Computed values

Compound & Space group & Case & Theory & Result \\
\hline
YZrCo6B4 & P6/mmm & - & GGA-PBE & density of electronic states g(E) within roughly 0.4 eV on either side of the Fermi level 0.545 states/eV per atom; ΔH_mix relative to YCo3B2 (P6/mmm) and ZrCo3B2 (P6/mmm) 6.725 meV atom⁻¹ \\
Sn3PtS3Se3Te2 & Pm & - & HSE06 & calculated band gap 0.0 eV \\
rock-salt calcium monoselenide & Fm-3m & - & GGA-PBEsol & maximum phonon frequency at Γ (simulation cell) 198.9 cm⁻¹ \\
Ga5P2As2Sb(11-20) surface & R3m & 6.1 Å film & GGA-PBE & surface formation energy 0.6 J/m² \\